DFT results

Task: estimate the transition-state theory on r²SCAN+rVV10 (no better than guessing on published processes) result for the initial uptake of tetrakis(dimethylamido)hafnium after the inhibitor (dimethylamino)trimethylsilane (100 Pa; a layer with a one-molecule gap in each cell wherever it stays) on TiN(111), with a full layer of NH in the places of the next N versus amorphous HfO2 with 6.7 OH per nm² (precursor partial pressure 10 Pa) (remark: this method missed its lab check on sticking probabilities; first steps on ideal surfaces, not a film's selectivity; one patch of a glass that a learned potential made; this approach missed its lab check on selectivity; uptake on HfO2 is rough).
Answer: log10 of the uptake rate on NH-covered TiN over that on HfO2 (150 °C) -7.2 and log10 of the uptake rate on NH-covered TiN over that on HfO2 (250 °C) -7.5